First-principles data

free pair of neutral zinc and cesium atoms, lowest electronic state located, positive if the negative end points away from Cs
functional: scalar-relativistic r2SCAN
μ(R = 2.2 Å): 7.19 D
μ(R = 2.4 Å): 7.41 D
μ(R = 2.6 Å): 7.74 D
μ(R = 2.8 Å): 8.14 D
μ(R = 3 Å): -0.43 D
μ(R = 3.25 Å): 0.34 D